Calculated properties

Compound; Symmetry; System; experiment; Theory; Remark; Result
high tridymite (silica); -; -; SiO2 (low quartz (α-quartz), P3121): formation enthalpy = -910.9 kJ/mol (298 K); LAK; doubtful: it includes the strain energy of another functional's geometry; ΔH_f -3.04 eV per atom
Bi2PbSnO6; R3, No. 146; -; -; mBJ; doubtful; m_h* (harmonic average over directions) 1.465 m_0
HfTi4C2N3; C2/m, No. 12; neutral N-on-C antisite defect, 30-atom simulation cell; -; rev-vdW-DF2; -; near-Fermi-level density of states (DOS, window half-width ≈ 0.4 eV) 0.352 states/eV per atom
Au4AgSn; -; (010) film, thickness ≈ 13 Å, indices referred to the ordered cell; -; TASK; -; work function 4.52 eV
Ta6W5Mo; Immm; neutral Ta vacancy (next to 2 Mo and 6 W), 24-atom cell, from the pure elements; -; OFR2; doubtful: it includes the strain energy of another functional's geometry; formation energy E_f 5.05 eV
ordered Sr0.75Ca0.25Al2; P3m1, No. 156; Na-for-Sr substitution (next to 12 Al and 4 Sr), substituted fraction x = 1/9; -; r²SCAN+rVV10; doubtful: it includes the strain energy of another functional's geometry; substitutional energy 0.84 eV
VW7; P4/mmm, No. 123; neutral interstitial H atom, 32-atom simulation cell; -; PBEsol; -; near-Fermi-level density of states (DOS, window half-width ≈ 0.4 eV) 0.426 states/eV per atom
manganese aluminum (MnAl); Pm-3m, No. 221; Re-for-Al substitution, substituted fraction x = 1/16; -; HSE06; -; "near-Fermi-level density of states (DOS, window half-width ≈ 0.4 eV) 0.343 states/eV per atom; spin polarization near the Fermi level -22.28 %; maximum local spin moment 3.927 μB"
Tl5InS4; C2/m, No. 12; sheet, 2-layer; -; HSEsol; -; EA 3.82 eV
cubic BaFeO3; Pm-3m; As substituting for Fe, 1 in 7; -; r²SCAN; doubtful; spin polarization near the Fermi level 47.41 %
RbCrSe2; R3m, No. 160; neutral vacant Se site (site 2 of 2), 28-atom simulation cell; -; PBEsol+DMFT; -; "largest persistent d-electron local moment in the paramagnet 3.792 μB; largest unscreened (instantaneous) d-shell local moment 3.927 μB"
La3SnO3; P-1, No. 2; As-for-O substitution (site 3 of 3), substituted fraction x = 1/12; -; SevenNet-l3i5 (machine-learned potential); -; substitutional energy 4.50 eV
MgLaSn; P4/nmm, No. 129; neutral Mg-on-Sn antisite defect, 24-atom simulation cell; -; r²SCAN; -; near-Fermi-level density of states (DOS, window half-width ≈ 0.4 eV) 0.730 states/eV per atom
Mg6Ga5N; R-3c; -; -; WC; -; near-Fermi-level density of states (DOS, window half-width ≈ 0.4 eV) 0.272 states/eV per atom
La4Pt; I4/m, No. 87; neutral native La interstitial, platinum-rich, 25 atoms/cell; -; HSE06; doubtful: it includes the strain energy of another functional's geometry; formation energy E_f 1.16 eV
Rb3TlTa2S2Br10; Pmm2, No. 25; -; -; HSE06; -; computed band gap 2.71 eV
CoPtNi3; R3m, No. 160; (11-20) facet, film 7.7 angstroms in thickness; -; MVS; -; "near-Fermi-level density of states (DOS, window half-width ≈ 0.2 eV) 1.352 states/eV per atom; spin polarization near the Fermi level -76.66 %; maximum local spin moment 2.089 μB"
CoPdGe2Si2; R3m, No. 160; (11-20) facet, film 5.9 angstroms in thickness; -; r²SCAN; -; "mean nearest-neighbour (NN) spacing 2.328 Å; distance between the top and bottom atomic planes of the slab 4.692 Å; minimum interatomic distance 2.280 Å"
NbNi3; -; (001) film, approx. thickness 14 Å, Sn instead of the outermost Nb; -; PBEsol; -; work function 4.65 eV
AsSe2; C2, No. 5; sheet, 2-layer; -; LDA; -; m_h* (harmonic average over directions) 0.403 m_0
Sc3Zn7Ga2; C2/m, No. 12; Cd-for-Ga substitution, substituted fraction x = 1/6; -; HSE12s; -; near-Fermi-level density of states (DOS, window half-width ≈ 0.4 eV) 0.495 states/eV per atom
ordered Hf1.75Ti0.25Ir; Cm, No. 8; dopants far apart; -; r²SCAN; -; closest separation of the Ti atom pair 4.807 Å
Ti2Co6B; Fm-3m; Pd substituting for Co, 1 in 24; -; r²SCAN+rVV10; doubtful: it includes the strain energy of another functional's geometry; substitutional energy 0.13 eV
TiSn2S6; -; sheet; -; N12-SX; -; valence band maximum below the vacuum level 7.35 eV